cuprite cuprous oxide(1 1 1) (9.7 Å thin film) was studied in GLLB-SC, where its calculated E$_g$ equals 1.30 eV. When bulk Cu2O (cuprite, Pn-3m) is measured, the band gap is 2.1 eV.